With an optimally tuned hybrid (PBE-based, with a spin-orbit correction), we obtain for Mg2AsN3 [Cmc21, no. 36] a computed excess of the least direct gap over the band gap, by the optimally tuned hybrid of 0.10 eV. With an optimally tuned hybrid (PBE-based, with a spin-orbit correction), we obtain for Ca2Nb2O7 [Fd-3m] a computed excess of the least direct gap over the band gap, by the optimally tuned hybrid of 0.00 eV. With an optimally tuned hybrid (PBE-based, with a spin-orbit correction), we obtain for PbFCl-type lanthanum fluoride sulfide a computed excess of the least direct gap over the band gap, by the optimally tuned hybrid of 0.00 eV. Calculations on GaNbF6 [R-3, no. 148] with an optimally tuned hybrid (PBE-based, with a spin-orbit correction) yield a computed excess of the least direct gap over the band gap, by the optimally tuned hybrid of 0.00 eV. Calculations on Aurivillius-phase strontium bismuth niobium oxide [Cmc21, no. 36] with an optimally tuned hybrid (PBE-based, with a spin-orbit correction) yield a computed excess of the least direct gap over the band gap, by the optimally tuned hybrid of 0.00 eV.